We ran DFT (r2SCAN) on SrAs3 (strontium triarsenide) [C2/m, monoclinic] and found that its heat of formation is -0.74 eV atom⁻¹. When WV4Zr [F-43m, cubic] is calculated with optB88-vdW, the density of states within about 0.2 eV of the Fermi energy is 1.452 states/eV per atom. When YHBrI [R3m, rhombohedral] is calculated with HSE06+D3(BJ), the effective mass of electrons is 0.89 m_e. We ran BEEF-vdW on In2TlMn3Ti6 [Cmmm, orthorhombic] and found that its heat of formation is -0.15 eV atom⁻¹. We ran hybrid DFT (HSE06) on ordered Sr0.5Ca0.5Br [R-3m, rhombohedral] and found that its average volume per atom is 43.9 A^3/atom. When ordered Cs0.5Rb1.5CuO2 [Amm2, orthorhombic] is calculated with hybrid DFT (HSE06), the largest atomic spin magnetic moment is 0.488 Bohr magnetons. We ran hybrid DFT (HSE06) on Rh2In3 [P-3m1] (at 8 GPa) (remark: without LO-TO splitting) and found that its highest-frequency Γ mode without LO–TO splitting is 222 cm-1. We ran SCAN on AuSnBi [F-43m] and found that its mean Fermi speed is 7.446 10⁵ m/s. We ran hybrid DFT (HSE06) on ordered Rb0.5Na0.5LiS [P4mm, tetragonal] and found that its effective mass of electrons is 0.36 m_e. We ran DFT (PBEsol) on Na2Ga2O2SSe [Pm] (+2% biaxial strain in the (001) plane, other dimensions held) and found that its lowest Γ-point phonon frequency excluding acoustic modes (imaginary reported as negative) is 72.62 cm-1, its average high-frequency dielectric constant is 4.056 and its isotropically averaged refractive index n(λ → ∞) is 2.014. We ran MACE-MPA-0 (machine-learned potential) on AlB6N4P3 [R3m, rhombohedral] (remark: without LO-TO splitting) and found that its highest-frequency Γ mode without LO–TO splitting is 1074 cm-1. When BeCd2MgSe4 [Pm, monoclinic] is calculated with PET-MAD-S 1.6 (machine-learned potential), the heat of formation is -0.93 eV atom⁻¹. We ran PET-OMat-S (machine-learned potential) on RhLiTe2 [P-3m1, trigonal] and found that its heat of formation is -0.62 eV atom⁻¹. When Mo3CP2 [R32, rhombohedral] is calculated with DFT (PBEsol), the density of states within about 0.4 eV of the Fermi energy is 0.431 states/eV per atom, the polycrystalline shear modulus in the Voigt-Reuss-Hill approximation is 143.6 GPa, the E_VRH is 365.5 GPa, the highest Γ-point phonon frequency of the simulation cell is 475.9 cm-1, the ΔE_mix vs. P-6m2 MoP and P-6m2 MoC is 180.9 meV/atom and the Hill-averaged Poisson ratio is 0.272. We ran DFT (r2SCAN) on In5Al3P8 [R3m] (remark: doubtful) and found that its effective mass of electrons is 0.40 m_e. When Ca2SnGeP4 [I-4] is calculated with DFT-LDA, the mh* (harmonic average over directions) is 0.365 m_e. When Cu2Si [P-62m] is calculated with MACE-MPA-0 (machine-learned potential), the average volume per atom is 12.3 A^3/atom. When VTa2TiC2 [Pm, monoclinic] is calculated with PET-OMAD-S (machine-learned potential), the heat of formation is -0.64 eV atom⁻¹. We ran DFT (PBEsol) on Al2Co2Ti [I4/mmm, tetragonal] (at 2 GPa) and found that its volume strain εV is -1.264 %. We ran hybrid DFT (HSE06) on AgZr4Mg [P4/mmm, tetragonal] and found that its computed band gap is 0.00 eV. We ran DFT (PBEsol) on Tl2HSBr [P2_1/m, monoclinic] (-2% uniaxial strain along [100]) (remark: without LO-TO splitting) and found that its highest-frequency Γ mode without LO–TO splitting is 2482 cm-1. When PdAu2In4 [R-3m] is calculated with PET-OMat-S (machine-learned potential) (remark: without LO-TO splitting), the highest-frequency Γ mode without LO–TO splitting is 171 cm-1. When GaLiSSe [I2_12_12_1, orthorhombic] is calculated with r2SCANh, the average volume per atom is 21.5 A^3/atom. We ran SevenNet-0 (machine-learned potential) on Zr2GaSb3 [P-4m2] (+1.2% shear strain between [100] and [001]) and found that its lowest Γ-point phonon frequency excluding acoustic modes (imaginary reported as negative) is 41.74 cm-1. When CuRhYLa [Amm2, orthorhombic] is calculated with DFT (PBEsol), the average volume per atom is 21.8 A^3/atom. We ran DFT-LDA on Sr2Ba4Te5S [Cm, monoclinic] (remark: doubtful: it includes the strain energy of another functional's geometry) and found that its heat of formation is -1.93 eV atom⁻¹. We ran hybrid DFT (HSE06) on Hg4S3Se [I4/mmm] (remark: without LO-TO splitting) and found that its highest-frequency Γ mode without LO–TO splitting is 232 cm-1. We ran PET-OMat-S (machine-learned potential) on Zn2AuLaGe [Imm2, orthorhombic] and found that its lowest Γ-point phonon frequency excluding acoustic modes (imaginary reported as negative) is 43.10 cm-1. We ran hybrid DFT (HSE06) on ZnZrO3 [R-3] and found that its computed lowest direct bandgap is 5.718 eV and its mh* (harmonic average over directions) is 1.566 m_e. When Sn3C [P6_3mc, hexagonal] is calculated with hybrid DFT (HSE06), the computed band gap is 0.00 eV. We ran DFT (PBEsol) on ordered Ga0.75Al0.25P0.5Sb0.5 [P3m1, trigonal] (+2% uniaxial strain along [11-20]) (remark: without LO-TO splitting) and found that its highest-frequency Γ mode without LO–TO splitting is 414 cm-1. When BiNO2F6 [Cmmm, orthorhombic] is calculated with r2SCAN+D3(BJ), the heat of formation is -1.46 eV atom⁻¹.